Simulation summary

r2SCAN gives the Coᵢ defect in hexagonal NbN (niobium mononitride) (P6̄m2) (remark: not checked against measurements) a solution energy (against bulk Co) of 6.03 eV.